DFT results

Calculations on a single ruthenium adatom on Cu(100) whose surface layer is a quarter Pd with PBEsol (remark: not checked against measurements; the added element's arrangement is assumed) yield a hopping diffusion barrier in the easiest direction of 0.984 eV and a barrier for exchange with a surface atom of 0.636 eV.